compound, method, reactant Zr-C distance to the leaving group [Å], total WMBO to the leaving ligand, relaxed stretching force constant of the bond being broken [N/m], "q_Bader(LG), reactant (LG = leaving group) [e]", vertical electronic dissociation energy (unrelaxed fragments) [kJ mol⁻¹]
gas-phase reaction Zr(iBu)(OMe)3 → Zr(OMe)3 + iBu, PBE0-D3(BJ), 2.254, 0.81, 164, -0.55, 332
gas-phase reaction ZrEt(OMe)3 → Zr(OMe)3 + Et, PBE0-D3(BJ), 2.242, 0.82, 173, -0.55, 321